Simulation summary

Task: estimate the r²SCAN result for monoclinic TiPt₃Si₃Ge (Pm).
Answer: DOS within ~0.4 eV of EF 0.459 states/eV per atom

Task: estimate the HSE result for Y3Ag2Al (P-3m1).
Answer: DOS within ~0.4 eV of EF 0.577 states/eV per atom

Q: What does MGGAC give for neutral Zr_Nb in rhombohedral Zr₂Ti₂NbN₅ (R3m) (40 atoms/cell) (remark: doubtful: the cells may differ in a second way, such as a distortion that only some of them made, so their differences needn't come from the stated change)?
A: The DOS within ~0.4 eV of EF is 0.365 states/eV per atom.

Task: estimate the GAM result for neutral V_O (6-fold site) in tetragonal Sr₂RuZnO₆ (I4/m) (40 atoms/cell).
Answer: DOS within ~0.4 eV of EF 0.348 states/eV per atom, spin polarisation of the electronic states near the Fermi level 56.60 %, total spin moment ms of the cell 8.585 Bohr magnetons and largest atomic spin magnetic moment 1.830 Bohr magnetons

Task: estimate the r²SCAN result for Gd_Mo (site 1 of 2) in hexagonal MoN (P6₃/mmc) (1/16 substitution).
Answer: DOS within ~0.4 eV of EF 0.372 states/eV per atom, spin polarisation of the electronic states near the Fermi level -0.23 %, total spin moment ms of the cell 6.429 Bohr magnetons and largest atomic spin magnetic moment 6.688 Bohr magnetons

Q: What does r²SCAN+rVV10 give for neutral V_B in orthorhombic Fe₄Co₃NiB₄ (Amm2) (36 atoms/cell)?
A: The DOS within ~0.4 eV of EF is 0.564 states/eV per atom, the spin polarisation of the electronic states near the Fermi level is -50.45 %, the total spin moment ms of the cell is 42.83 Bohr magnetons and the largest atomic spin magnetic moment is 2.745 Bohr magnetons.

Task: estimate the r²SCAN+D3(BJ) result for C_N (next to 3 Ta and 3 Ti) in trigonal Ti₃TaAl₂N₂ (P3m1) (1/8 substitution).
Answer: DOS within ~0.4 eV of EF 0.384 states/eV per atom

Task: estimate the r²SCAN+rVV10 result for Pt_Ru in tetragonal RuIr₂Co (I4̄m2) (x_Pt = 20%).
Answer: DOS within ~0.4 eV of EF 1.167 states/eV per atom

Q: What does r²SCAN give for Cu_Pt in tetragonal NbRuPt₂ (P4/mmm) (x_Cu = 6.25%)?
A: The DOS within ~0.4 eV of EF is 0.526 states/eV per atom.

Q: What does GGA-PBEsol give for neutral In_Sn in tetragonal Sr₂PdIn₂Sn₄ (I4/mmm) (36 atoms/cell)?
A: The DOS within ~0.4 eV of EF is 0.469 states/eV per atom.

Task: estimate the r²SCAN result for Ca5Ag2Cd (Fmmm).
Answer: DOS within ~0.4 eV of EF 0.662 states/eV per atom

Q: What does GGA-PBEsol give for orthorhombic Au₄SnGeSb₂ (Imma)?
A: The DOS within ~0.4 eV of EF is 0.422 states/eV per atom.